DFT results

formula; case; theory; result
reaction intermediate for Si–O bond cleavage by NH2O⁻ in the SiO2 cluster model Si(OSiH3)(OH)2-OSiH3 in aqueous solution; "3 further explicit waters, etchant at 1 mol/L, associative path; at this point: adduct"; ωB97M-V/SMD//B3LYP-D4; "Si-O Wiberg bond order (bond to the leaving group) 0.61; intrinsic atomic orbital charge on the central Si 1.84 e; intrinsic atomic orbital charge on the leaving O -1.01 e"
first transition state in the aqueous cleavage of the Si-O bond of SiF3-OSi(OH)2F (a cluster model of SiO2) by acid hydrolysis with H3O⁺; "3 further explicit waters, etchant at 1 mol/L, associative path; at this point: Si-O forms and H transfer"; ωB97M-V/SMD//B3LYP-D4; "Si-O Wiberg bond order (bond to the leaving group) 0.72; intrinsic atomic orbital charge on the central Si 2.09 e; intrinsic atomic orbital charge on the leaving O -1.02 e; Si-O Wiberg bond order (forming bond) 0.25"
second intermediate in the aqueous cleavage of the Si-O bond of Si(OH)2F-OSi(OH)3 (a cluster model of SiO2) by water (helped by H2SO4); "3 further explicit waters, etchant at 1 mol/L, its parts already together, associative path; at this point: adduct"; ωB97M-V/SMD//B3LYP-D4; "Si-O Wiberg bond order (bond to the leaving group) 0.51; intrinsic atomic orbital charge on the central Si 1.93 e; intrinsic atomic orbital charge on the leaving O -1.01 e"
second intermediate in the aqueous cleavage of the Si-O bond of Si(OSiH3)(OH)2-OSiH3 (a cluster model of SiO2) by water; "3 further explicit waters, in pure water, associative path; at this point: adduct"; ωB97M-V/SMD//B3LYP-D4; "Si-O Wiberg bond order (bond to the leaving group) 0.48; intrinsic atomic orbital charge on the central Si 1.86 e; intrinsic atomic orbital charge on the leaving O -0.97 e"
fourth intermediate in the aqueous cleavage of the Si-O bond of SiF3-OSi(NH2)3 (a cluster model of silicon oxynitride) by HF2⁻; "3 further explicit waters, etchant at 1 mol/L, associative path; at this point: adduct"; ωB97M-V/SMD//B3LYP-D4; "Si-O Wiberg bond order (bond to the leaving group) 0.69; intrinsic atomic orbital charge on the central Si 2.05 e; intrinsic atomic orbital charge on the leaving O -1.02 e"
first transition state in the aqueous cleavage of the Si-O bond of Si((CH2)3NH2)(OH)2-OSiH3 (a cluster model of a low-k film or a silane's monolayer) by water; "3 further explicit waters, in pure water, associative path; at this point: Si-O forms"; ωB97M-V/SMD//B3LYP-D4; "Si-O Wiberg bond order (bond to the leaving group) 0.63; intrinsic atomic orbital charge on the central Si 1.77 e; intrinsic atomic orbital charge on the leaving O -1.03 e; Si-O Wiberg bond order (forming bond) 0.24"
second transition state in the aqueous cleavage of the Si-O bond of Si(CH3)3-OSiH3 (a cluster model of a low-k organosilicate) by HF2⁻; "3 further explicit waters, etchant at 1 mol/L, associative path; at this point: Si-O breaks and H transfer"; ωB97M-V/SMD//B3LYP-D4; "Si-O Wiberg bond order (bond to the leaving group) 0.23; intrinsic atomic orbital charge on the central Si 1.55 e; intrinsic atomic orbital charge on the leaving O -0.97 e"
first intermediate in the aqueous cleavage of the Si-O bond of Si(OH)3-OTi(OH)3 (a cluster model of a silicate of Ti) by acid hydrolysis with H3O⁺; "3 further explicit waters, etchant at 1 mol/L, associative path; at this point: adduct"; ωB97M-V/SMD//B3LYP-D4; "Si-O Wiberg bond order (bond to the leaving group) 0.67; intrinsic atomic orbital charge on the central Si 1.89 e; intrinsic atomic orbital charge on the leaving O -0.81 e"